Calculated properties

V2C (P-3m1); PBEsol; ρ: 5.96 g/cm³; formation energy with respect to competing phases: 18 meV atom⁻¹; density of states at the Fermi energy: 0.43 per eV per atom [measured: density = 5.75 g/cm³ (Mo2C type, x-ray)]